First-principles data

* HgBa$_{2}$Li$_{3}$Sb$_{4}$ (space group P-4m2, no. 115): r2SCAN+rVV10 ε′(633 nm) 7.8, dielectric loss factor ε″ at 633 nm wavelength 7.6
* CuPd$_{2}$Hf$_{3}$ (space group P4/mmm, no. 123): r²SCAN ε′(633 nm) -9.8, dielectric loss factor ε″ at 633 nm wavelength 11
* Sc$_{3}$CSb (space group Cmcm, no. 63): r²SCAN ε′(633 nm) 8.1, dielectric loss factor ε″ at 633 nm wavelength 10
* MnNi2Ir (space group I-4m2): r²SCAN ε′(633 nm) -0.16, dielectric loss factor ε″ at 633 nm wavelength 36
* Y2CuAg3 (space group P4mm): r²SCAN ε′(633 nm) 3.0, dielectric loss factor ε″ at 633 nm wavelength 17
* Au3In2Sb2 (space group C2/m): r²SCAN ε′(633 nm) -11, dielectric loss factor ε″ at 633 nm wavelength 26
* YPd2Al4 (space group Pnma): r²SCAN ε′(633 nm) -3.9, dielectric loss factor ε″ at 633 nm wavelength 14
* In$_{4}$Mg$_{3}$La (space group P4/mmm, no. 123): r²SCAN ε′(633 nm) -20, dielectric loss factor ε″ at 633 nm wavelength 21
* GaRuCoMn (space group F-43m, no. 216): r²SCAN ε′(633 nm) 12, dielectric loss factor ε″ at 633 nm wavelength 28
* ZnPt$_{2}$NiSc$_{4}$ (space group R-3m, no. 166): r²SCAN ε′(633 nm) -2.3, dielectric loss factor ε″ at 633 nm wavelength 7.0
* YHfPt4Ga2 (space group P-6m2): r²SCAN ε′(633 nm) 1.4, dielectric loss factor ε″ at 633 nm wavelength 14
* In$_{2}$AgIr$_{2}$Mg$_{5}$ (space group P4/mbm, no. 127): r²SCAN ε′(633 nm) -8.9, dielectric loss factor ε″ at 633 nm wavelength 19
* Pd6Pt5Sn (space group Cmmm): r²SCAN ε′(633 nm) -16, dielectric loss factor ε″ at 633 nm wavelength 20
* TaMn2 (space group Fd-3m): r²SCAN ε′(633 nm) 4.8, dielectric loss factor ε″ at 633 nm wavelength 29
* BiO$_{2}$ (space group I4/m, no. 87): r²SCAN ε′(633 nm) 3.9, dielectric loss factor ε″ at 633 nm wavelength 0.45
* Be$_{3}$Os$_{2}$Fe (space group P6$_{3}$/mmc, no. 194): r²SCAN ε′(633 nm) -8.9, dielectric loss factor ε″ at 633 nm wavelength 25
* PdNbSi (space group P2$_{1}$/m, no. 11): r²SCAN ε′(633 nm) 7.0, dielectric loss factor ε″ at 633 nm wavelength 24
* CuPt$_{6}$Ta (space group P4/mmm, no. 123): r²SCAN ε′(633 nm) 11, dielectric loss factor ε″ at 633 nm wavelength 38
* Mg3ZnGa4 (space group C2/m): r²SCAN ε′(633 nm) -19, dielectric loss factor ε″ at 633 nm wavelength 34
* AuRh$_{4}$Ca$_{2}$Sb$_{3}$ (space group P-4m2, no. 115): r²SCAN ε′(633 nm) -3.1, dielectric loss factor ε″ at 633 nm wavelength 13
* Nb$_{4}$KO$_{5}$F (space group P4/mmm, no. 123): r²SCAN ε′(633 nm) 9.7, dielectric loss factor ε″ at 633 nm wavelength 12
* SmIrIn (space group P-62m): r²SCAN ε′(633 nm) 0.92, dielectric loss factor ε″ at 633 nm wavelength 15
* Au$_{2}$MgCa$_{2}$ (space group P4/mbm, no. 127): r²SCAN ε′(633 nm) -15, dielectric loss factor ε″ at 633 nm wavelength 11
* CuPt$_{6}$La$_{2}$B (space group R-3m, no. 166): r²SCAN ε′(633 nm) 2.3, dielectric loss factor ε″ at 633 nm wavelength 24
* Pd$_{8}$LaCa$_{3}$ (space group R3m, no. 160): r²SCAN ε′(633 nm) -6.6, dielectric loss factor ε″ at 633 nm wavelength 19
* Ga$_{3}$Ag$_{3}$Mg$_{2}$ (space group Pmmm, no. 47): r²SCAN ε′(633 nm) -19, dielectric loss factor ε″ at 633 nm wavelength 18
* La$_{8}$SiAs$_{3}$Te$_{4}$ (space group R-3m, no. 166): r2SCAN+rVV10 ε′(633 nm) 6.4, dielectric loss factor ε″ at 633 nm wavelength 3.7
* SrPt2InGe (space group P4/nmm): r²SCAN ε′(633 nm) -8.9, dielectric loss factor ε″ at 633 nm wavelength 11
* PdNi$_{2}$Ta (space group I4/mmm, no. 139): r²SCAN ε′(633 nm) 17, dielectric loss factor ε″ at 633 nm wavelength 29
* bcc Pb: r²SCAN ε′(633 nm) -16, dielectric loss factor ε″ at 633 nm wavelength 15
* Zn$_{12}$Mg (space group I4/mmm, no. 139): r²SCAN ε′(633 nm) -32, dielectric loss factor ε″ at 633 nm wavelength 31
* CrTaZr (space group Imma, no. 74): r²SCAN ε′(633 nm) -3.6, dielectric loss factor ε″ at 633 nm wavelength 31